Simulation summary

gaseous Y(OH)(OEt)2, name: diethoxo(hydroxo)yttrium
functional: ωB97X-D3(BJ)
distance from the Y centre to the nearest ligand O atom: 2.034 Å
maximum Y–O distance (central atom to ligand): 2.040 Å
minimum bond angle θ(O–Y–O): 119 °
maximum O-Y-O angle: 120 °